DFT results

## Cu substituting for Al at the Σ9 (221)[1-10] symmetric tilt grain boundary in CsCl-type RuAl, substituting for Al 2.6 Å from the boundary plane, one solute atom per 0.80 nm²
r2SCAN results
remark: not checked against measurements
E_seg relative to a substitutional site in bulk RuAl (negative if bound): -0.13 eV